## PbPtI6 [R-3]
optB86b-vdW results
formation energy: -0.24 eV per atom

## Li2Pt2B [Pbam]
r²SCAN results
formation energy: -0.64 eV per atom

## RbVF6 [R-3]
r2SCAN+rVV10 results
formation energy: -3.13 eV per atom

## Na3POS3 [Cmc21]
r2SCAN+rVV10 results
formation energy: -1.41 eV per atom

## HfVSb [I4/mmm]
r²SCAN results
formation energy: -0.42 eV per atom

## Ag7Sb [P-6m2]
r²SCAN results
formation energy: 0.03 eV per atom

## Ba2(NO2)(OH)3 [Amm2]
HSE06+D3 results
formation energy: -1.69 eV per atom

## Zr2SeS2 [C2/m]
PBEsol results
formation energy: -1.63 eV per atom

## Ho2Zr2O7 pyrochlore
r²SCAN results
formation energy: -3.80 eV per atom

## PdTeS [Pca21]
PBEsol results
formation energy: -0.28 eV per atom

## Mg3SnO [Pm-3m]
r2SCAN+rVV10 results
formation energy: -1.17 eV per atom

## ceria (CeO2) [Fm-3m]
r2SCAN+rVV10 results
formation energy: -3.77 eV per atom
experiment: formation enthalpy -1089 kJ/mol (298 K)